Computed values

At the PBEsol level, a substitutional Al impurity at the Ge site in L21 Co<sub>2</sub>FeGe (site fraction 1/8) shows a ΔE<sub>sub</sub> of -0.84 eV. According to LDA, AgDyTe<sub>2</sub> (P-42<sub>1</sub>m) has a magnetic moment of 1.25 μB/atom.